Calculated properties

Compound	Space group	System	Theory	Remark	Result	experimental value
HfTaNbC3	P3m1	Zr substituting for Ta, 1 in 4	optB88-vdW	-	mean density of states in a window of roughly ±0.4 eV centred on E_F 0.282 states/eV per atom	-
Zr₃SeS₅	-	ultrathin sheet	GFN1-xTB (tight binding)	-	calculated electronic band gap 1.01 eV	-
Mn2HgS3	Imm2	(100) surface, 8.1 Å film	revPBE	-	IP 4.44 eV	-
TiW₄	R3̄m, #166	-	WC	-	mean density of states in a window of roughly ±0.2 eV centred on E_F 0.452 states/eV per atom	-
K₃TaNb₂O₉	P4mm, #99	neutral Nb vacancy (V_{Nb}) (site 2 of 2), 30-atom supercell	PBEsol	doubtful: the moment doesn't fit the electron count, so bands are partly filled on this k-mesh	total spin moment m_s of the cell 4.875 μB; largest local spin magnetic moment μ_spin 0.619 μB	-
tetragonal LaNbO₄	-	(001) facet, film 5.9 angstroms in thickness	PET-MAD-S 1.6 (machine-learned potential)	-	surface energy σ 0.78 J m-2	-
GeSi7	Pm	In substituting for Ge (site 2 of 2), 1 in 4	PET-OMat-S (machine-learned potential)	-	substitution energy 1.22 eV	-
Ti₂ZrSSe₅	P3m1, #156	neutral S antisite on the Se site (S_{Se}) (site 4 of 5), 36-atom supercell, referenced to the pure elements	PBE+D3(BJ)	-	formation energy E_f -0.41 eV	-
Ti₂W₂Cu	Cm, #8	neutral Cu vacancy (V_{Cu}), 25-atom supercell, referenced to the pure elements	r2SCAN	doubtful: it includes the strain energy of another functional's geometry	formation energy E_f 1.63 eV	-
ordered Ta₀.₅Nb₀.₅C	P3, #143	neutral Ta vacancy (V_{Ta}) (site 1 of 3), 36-atom supercell, referenced to the pure elements	PET-OMAD-S (machine-learned potential)	-	formation energy E_f 8.38 eV	-
Pt2Al3	P-3m1	(0001) surface, 10.5 Å film	PBE	-	mean density of states in a window of roughly ±0.2 eV centred on E_F 0.186 states/eV per atom	-
GaAlSbAs	Cm	-	LDA	-	orientationally averaged effective hole mass (harmonic average) 0.068 mₑ	-
Hf₂CN	Pmmn, #59	(010) facet, film 6.9 angstroms in thickness	MACE-MPA-0 (machine-learned potential)	-	surface energy σ 1.80 J m-2	-
In4AlP4As	Cm	neutral P-on-In antisite (site 4 of 4), 30-atom cell, from the pure elements	MACE-MPA-0 (machine-learned potential)	-	formation energy E_f 1.60 eV	-
Sr₄Pd₈As₄BiSbP₂	I4mm, #107	-	MACE-MPA-0 (machine-learned potential)	-	formation energy from the elements -0.74 eV atom⁻¹	-
ordered Sc₀.₅Al₀.₅N	P4/mmm, #123	-	LDA	doubtful: it includes the strain energy of another functional's geometry	formation energy from the elements -1.82 eV atom⁻¹	-
TiSi	Cmmm, #65	(010) facet, film 6.3 angstroms in thickness	PET-OMat-S (machine-learned potential)	-	surface energy σ 1.02 J m-2	-
Sr₅CdO₆	Pmmm, #47	-	HSE06@PBE	-	calculated electronic band gap 3.59 eV	-
CdSnAs₂	R3̄m, #166	(112̄0) facet, film 4.0 angstroms in thickness	PBEsol	-	surface energy σ 0.41 J m-2	-
ordered Ge₁.₅Si₁.₅N₄	P6̄, #174	neutral native Ge interstitial (Geᵢ), 28-atom supercell	HSE06	-	calculated largest E_g near the Fermi energy 3.227 eV; calculated electronic gap between occupied and empty levels 0.997 eV	-
Ga₃NAs₂	P3m1, #156	(112̄0) facet, film 7.4 angstroms in thickness	LDA	-	electron affinity χ 4.51 eV	-
ordered HgSe₀.₈Te₀.₂	I4̄m2, #119	-	MACE-MPA-0 (machine-learned potential)	without LO-TO splitting	highest phonon wavenumber at q = 0 (without LO–TO splitting) 153 1/cm	-
MgCoTi2O6	R3	-	PET-OMat-S (machine-learned potential)	-	isotropic aggregate V_S 4.110 km/s; θ_D^el 623.5 K	-
GaTe	R3m, #160	ultrathin sheet, 1-layer	rev-vdW-DF2	-	IP 5.51 eV	GaTe (C2/m): ionisation energy 4.95 eV
HgTiN₂	P3m1, #156	(112̄0) facet, film 6.9 angstroms in thickness	LDA	doubtful: it includes the strain energy of another functional's geometry	surface energy σ 1.18 J m-2	-
ordered In₀.₅Al₀.₅P	Cm, #8	-	LDA	-	unit-cell parameter a 6.902 angstrom; unit-cell parameter b 3.985 angstrom; length of lattice vector c 6.905 angstrom; mass density 3.779 g cm⁻³; mean distance to the closest neighbouring atom 2.394 angstrom; average nearest-neighbor distance around P (CN = 4) 2.442 angstrom	-
CaYScTe₂Se₂	P2/m, #10	-	PBEsol	-	mass density 4.885 g cm⁻³; mean distance to the closest neighbouring atom 2.787 angstrom; unit-cell parameter a 6.882 angstrom; unit-cell parameter b 4.158 angstrom; length of lattice vector c 7.147 angstrom; ∠(a, c) of the conventional cell 102.6 deg	-
ordered InP₀.₆Sb₀.₄	Imm2, #44	-	PET-OMAD-S (machine-learned potential)	without LO-TO splitting	highest phonon wavenumber at q = 0 (without LO–TO splitting) 323 1/cm	-
ordered Hf₀.₂₅Zr₀.₇₅O₂	I4̄2m, #121	-	PBE	doubtful	orientationally averaged effective hole mass (harmonic average) 1.630 mₑ	-
BaFe₂P₂	I4/mmm, #139	(100) facet, film 7.6 angstroms in thickness	PBEsol	doubtful	mean density of states in a window of roughly ±0.2 eV centred on E_F 1.254 states/eV per atom	-
In₄N₃Cl₃	Cm, #8	-	MACE-MPA-0 (machine-learned potential)	doubtful: it relaxed to a cell whose proportions differ from the given one's by over 8%	formation energy from the elements -0.20 eV atom⁻¹	-
ZrHfN2	P4/mmm	(110) surface, 6.8 Å film	PBEsol	-	WF 2.31 eV	-